First-principles data

crystal & symmetry & case & theory & result & measured \\
\hline
ordered Ta$_{0.5}$Nb$_{0.5}$C & R$\bar{3}$m & - & GGA-PBE & lattice constant a 3.167 Å; lattice constant c 15.54 Å; density 10.99 g/cm³; mean distance to the nearest neighbour 2.235 Å; shortest distance from Ta to its first shell of neighbours 2.229 Å; longest distance from Ta to its first shell of neighbours 2.229 Å & - \\
Si$_7$C$_9$ & Pmm2 & P = 1 GPa & r2SCAN+rVV10 & lattice constant a 6.123 Å; lattice constant b 6.339 Å; lattice constant c 5.331 Å; density 2.446 g/cm³; mean distance to the nearest neighbour 1.683 Å; shortest distance from C to its first shell of neighbours 1.505 Å & - \\
GeSi$_5$C$_6$ & P3m1 & - & GGA-PBE & lattice constant a 3.121 Å; lattice constant c 15.32 Å; density 3.662 g/cm³; mean distance to the nearest neighbour 1.902 Å; shortest distance from Ge to its first shell of neighbours 1.937 Å; longest distance from Ge to its first shell of neighbours 2.003 Å & - \\
ordered Mg$_{0.5}$Zn$_{0.5}$O & P3m1 & - & GGA-PBE & lattice constant a 3.297 Å; lattice constant c 10.43 Å; density 4.116 g/cm³; mean distance to the nearest neighbour 1.996 Å; shortest distance from Zn to its first shell of neighbours 2.000 Å; longest distance from Zn to its first shell of neighbours 2.016 Å & - \\
β-trigermanium tetranitride & - & - & GGA-PBEsol & lattice constant a 8.057 Å; lattice constant c 3.084 Å; density 5.247 g/cm³; mean distance to the nearest neighbour 1.837 Å; shortest distance from Ge to its first shell of neighbours 1.835 Å; longest distance from Ge to its first shell of neighbours 1.850 Å & a = 8.032, c = 3.078 Å (β); Ge3N4 (phase not stated): density 5.25 g/cm³ (300 K) \\
bismuth(III) bromide (BiBr$_3$) & P6$_3$22 & under biaxial strain of -3% in the (0001) plane & r2SCAN+D3(BJ) & lattice constant a 6.721 Å; lattice constant c 6.676 Å; density 5.705 g/cm³; mean distance to the nearest neighbour 2.856 Å; shortest distance from Bi to its first shell of neighbours 2.856 Å; longest distance from Bi to its first shell of neighbours 2.856 Å & unstrained BiBr3 (P21/c): density 5720 kg/m³ (298 K) \\
CdSnMgO$_3$ & Pmm2 & P = 12 GPa & GGA-PBEsol & lattice constant a 3.131 Å; lattice constant b 14.53 Å; lattice constant c 3.168 Å; density 6.991 g/cm³; mean distance to the nearest neighbour 2.095 Å & - \\
Si$_5$C$_3$ & P$\bar{4}$3m & P = 2 GPa & r²SCAN & lattice constant a 4.628 Å; density 2.956 g/cm³; mean distance to the nearest neighbour 1.982 Å; mean distance from the C site to its 4 nearest neighbours 1.956 Å & - \\
ScGa2AlN4 & P3m1 & +2.4% biaxial strain in the (0001) plane & GGA-PBE & lattice constant a 3.344 Å; lattice constant c 10.38 Å; density 4.416 g/cm³; mean distance to the nearest neighbour 1.978 Å; shortest distance from N to its first shell of neighbours 1.889 Å; longest distance from N to its first shell of neighbours 2.152 Å & - \\
MgZn$_5$O$_6$ & C222 & uniaxial strain ε = -3% along [001] & GGA-PBEsol & lattice constant a 4.618 Å; lattice constant b 13.86 Å; lattice constant c 4.422 Å; density 5.248 g/cm³; mean distance to the nearest neighbour 1.969 Å; shortest distance from Mg to its first shell of neighbours 1.964 Å & - \\
MnFeTe2 & P-3m1 & - & GGA-PBE & lattice constant a 4.144 Å; lattice constant c 5.321 Å; density 7.679 g/cm³; mean distance to the nearest neighbour 2.666 Å; shortest distance from Te to its first shell of neighbours 2.672 Å; longest distance from Te to its first shell of neighbours 2.809 Å & - \\
CsKNO$_8$I & I$\bar{4}$m2 & uniaxial strain ε = -1.2% along [110] & GGA-PBE & lattice constant a 5.826 Å; lattice constant c 13.80 Å; density 3.128 g/cm³; mean distance to the nearest neighbour 1.818 Å; shortest distance from Cs to its first shell of neighbours 3.223 Å; longest distance from Cs to its first shell of neighbours 3.431 Å & - \\
barium iron tantalate (Ba$_2$FeTaO$_6$) & P4/mmm & P = 12 GPa & GGA-PBEsol & lattice constant a 3.920 Å; lattice constant c 7.892 Å; density 8.315 g/cm³; mean distance to the nearest neighbour 2.095 Å & - \\
PdCuSn$_8$ & C222 & uniaxial strain ε = +1.2% along [100] & GGA-PBE & lattice constant a 6.574 Å; lattice constant b 11.78 Å; lattice constant c 6.422 Å; density 7.477 g/cm³; mean distance to the nearest neighbour 2.813 Å; shortest distance from Cu to its first shell of neighbours 2.796 Å & - \\
2H-gallium monosulfide & - & - & PBE+D3(BJ) & lattice constant a 3.588 Å; lattice constant c 15.39 Å; density 3.940 g/cm³; mean distance to the nearest neighbour 2.341 Å; shortest distance from S to its first shell of neighbours 2.341 Å; longest distance from S to its first shell of neighbours 2.341 Å & a = 3.585, c = 15.5 Å (hP8), density 3.86 g/cm³ (hexagonal (lamellar)) \\
ordered In$_{0.75}$Al$_{0.25}$As & R3m & - & GGA-PBEsol & lattice constant a 4.233 Å; lattice constant c 41.49 Å; density 5.192 g/cm³; mean distance to the nearest neighbour 2.564 Å & - \\